First-principles data

Within rev-vdW-DF2//r2SCAN+rVV10, the reaction [C4H10O3Si]H* + MoO2Cl2 → [C4H10O3Si]MoO2Cl* + HCl at a full inhibitor layer of butyltrihydroxysilane (bound by Si(nBu)(OH)3 + NH2* → SiC4H11O3* + NH3; 3.4 per nm²) on amorphous Si3N4 surface with 4.3 NH2 nm⁻² and 4.3 NH nm⁻² (surface cell area 1.16 nm²) (remark: not checked against measurements; an unconfirmed saddle; its edge-sharing tetrahedra may be unusually reactive; one patch of a glass that a learned potential made; the slab has a lower form) is found to have an E_TS relative to the separated reactants of 0.27 eV and a surface reaction barrier starting from the adsorbed state of 0.60 eV.